| Crystal | Space group | Case | Method | out-of-plane strain ε_⊥ for the (0001) orientation [%] |
|---|---|---|---|---|
| WMo2N3 | P63/mmc | -1.6% biaxial strain in the (0001) plane | DFT (PBEsol) | 0.970 |
| NbW₂MoSe₈ | No. 156 | under biaxial strain of -3.6% in the (0001) plane | PBE+D3(BJ) | 1.594 |
| Hf₃P₂S₃ | No. 189 | under biaxial strain of +0.5% in the (0001) plane | DFT (PBE) | -0.251 |
| delafossite AgTaN₂ | - | under biaxial strain of +2% in the (0001) plane | r2SCAN meta-GGA | -0.926 |
| Rb₄PtPdC₄ | No. 164 | under biaxial strain of +3% in the (0001) plane | DFT (PBEsol) | -0.175 |
| In₂CTe | No. 160 | under biaxial strain of -2% in the (0001) plane | DFT (PBE) | 1.002 |
| Ni₄GeSi₃ | No. 146 | under biaxial strain of -1% in the (0001) plane | DFT (PBE) | 1.129 |
| CaMgTe₂ | No. 156 | under biaxial strain of +3.6% in the (0001) plane | DFT (PBEsol) | -5.729 |
| AlBNP | P3m1 | +2% biaxial strain in the (0001) plane | DFT (PBE) | -0.567 |
| Sn8C7Ge | P3m1 | +1.6% biaxial strain in the (0001) plane | rev-vdW-DF2 | -0.913 |
| CrTiHfN₃ | No. 156 | under biaxial strain of -2% in the (0001) plane | DFT (PBE) | 1.728 |
| HfZrTi₂W₈ | No. 156 | under biaxial strain of +2.4% in the (0001) plane | DFT (PBE) | -2.067 |
| Sn₃S₅Se | No. 156 | under biaxial strain of -1.5% in the (0001) plane | PBE+D3(BJ) | 1.294 |
| Zr12MnCoTe4 | P-62m | +1% biaxial strain in the (0001) plane | DFT-LDA | -0.801 |
| NbMo₂ReS₈ | No. 187 | under biaxial strain of -0.75% in the (0001) plane | PBE+D3(BJ) | 0.238 |
| ilmenite-type LiAsO3 | R-3 | -0.8% biaxial strain in the (0001) plane | DFT (PBEsol) | 0.228 |